Crystal; Symmetry; System; Method; Remark; Result
MgCdTe2; Pmc2_1; interstitial H, under the most favorable growth conditions for the defect; r2SCAN+rVV10 with HSE06 band edges; -; "formation energy (charge +1, Fermi level at VBM) 0.86 eV; formation energy (charge -1, Fermi level at VBM) 3.28 eV"
Si-I; -; pair made of Te on a lattice site and B on a lattice site; HSE06; -; "total magnetic moment in charge state +1 0 μ_B; total magnetic moment in charge state 0 1 μ_B"
WP2(021) surface; Cmc2_1; outermost layer a half layer of P, subsurface P and P; r2SCAN; -; workfunction 5.54 eV
M-GdNbO4(11-1) surface; -; outermost layer O, subsurface Gd, from the bulk band edges; r2SCAN; -; conduction band minimum below the vacuum level 1.71 eV
PrY3S6(30-1) surface; P2_1/m; outermost layer S, subsurface 2 S; r2SCAN; 4f levels left out; "filled surface-state position with respect to the VB maximum 0.50 eV; onset of empty surface states below the bulk CB edge 0.19 eV; half the trace of the surface stress tensor (tensile positive) 1.1 N/m"
Ca5Ge3O11; P-1; interstitial Ca, in the growth that favours it most; r2SCAN with HSE06 band edges; further charges may be stable; formation energy with the Fermi level at midgap 2.74 eV
Ge4Te3S; P2/c; (010) surface, ending in Te over Te and 2 Ge, from the bulk band edges; HSE06; -; VBM depth below vacuum 4.50 eV
Cd4Te3Se; Pmm2; interstitial Te, in the growth that favours it most; r2SCAN+rVV10 with HSE06 band edges; -; "formation energy (charge +2, Fermi level at VBM) 1.25 eV; formation energy (charge +1, Fermi level at VBM) 1.33 eV; formation energy (charge 0, Fermi level at VBM) 1.50 eV"
orthorhombic LaTaO4; -; Ta self-interstitial; DD-RSH-CAM; The perfect crystal gains by a distortion that a defect or a carrier set off in another calculation, so it is probably unstable at 0 K, and these numbers are for the undistorted form; "zero-phonon transition energy for hole capture by the q = +4 defect 4.94 eV; dFC (hole capture, initial charge state +4) 0.98 eV; luminescence peak if a centre of charge +4 captures a hole radiatively 3.95 eV; free-to-bound emission linewidth at 300 K (hole capture in charge state +4) 0.67 eV"
quartz-type BAsO4; P3_121; B-on-As antisite, under the most favorable growth conditions for the defect; r2SCAN with HSE06 band edges; further charges may be stable; formation energy with the Fermi level at midgap 2.56 eV
beta-Ga2O3; C2/m; pair made of a Cl-for-O substitution and a Ca-for-Ga substitution; HSE06; -; "(2+/+) double donor level above the valence band 0.33 eV; (2+/+) double donor level below the conduction band 3.86 eV; (+/0) donor level above the valence band 0.48 eV; (+/0) donor level below the conduction band 3.70 eV"
Na3Sn2ClF6; R-3c; interstitial H, under the most favorable growth conditions for the defect; r2SCAN with HSE06 band edges; -; "formation energy (charge +1, Fermi level at VBM) -0.46 eV; formation energy (charge 0, Fermi level at VBM) 1.96 eV; formation energy (charge -1, Fermi level at VBM) 4.52 eV"